Calculated properties

The initial uptake of HfCl4 after the inhibitor diethyl disulfide (100 Pa; a full layer wherever it stays) on clean Ru(0001) vs. amorphous HfO2 with 6.7 OH/nm² (precursor pressure of 10 Pa) was studied in transition-state theory on rev-vdW-DF2//r2SCAN+rVV10 (no better than guessing on published processes) (remark: this method missed its lab check on sticking probabilities; first steps on ideal surfaces, not a film's selectivity; one patch of a glass that a learned potential made; the limits are for a further step that takes 1 s or no time; this approach missed its lab check on selectivity; uptake on HfO2 may be too high; uptake on Ru(0001) is rough), where its lower bound on log10(r_uptake on Ru(0001) / r_uptake on HfO2) at 250 °C equals -9.7, its lower bound on log10(r_uptake on Ru(0001) / r_uptake on HfO2) at 350 °C equals -10.8, its upper limit of log10 of the uptake rate on Ru(0001) over that on HfO2 at 250 °C equals -8.1 and its upper limit of log10 of the uptake rate on Ru(0001) over that on HfO2 at 350 °C equals -7.5.